{"compound": "Sn segregated to the coincidence interface between Ru(0001) and Ta-terminated TaN(0001) in the WC structure", "system": "one solute atom per 1.01 nm², matched at 16:13 surface cells, rotated by 13.9°, TaN strained by 2.2% and 2.2%", "method": "r2SCAN meta-GGA", "remark": "not checked against measurements; an idealized interface, with no sites tried inside the TaN; the host has moments that may be an artifact; the conductor would break within itself first", "ΔE_seg (free surface) for a solute moving from a bulk Ru substitutional site onto the Ru fracture surface, negative if bound [eV]": -2.54}